{"formula": "HfRuSi", "sg": "Pnma", "case": "(010) surface, 8.1 Å film", "xc": "DFT-PBEsol", "γ_surf [J/m²]": 2.75}
{"formula": "orthorhombic MgHg4STe4", "sg": "Imm2, No. 44", "case": "(010) slab, 9.1 Å slab", "xc": "mBEEF", "remark": "doubtful: it includes the strain energy of another functional's geometry", "γ_surf [J/m²]": 0.14}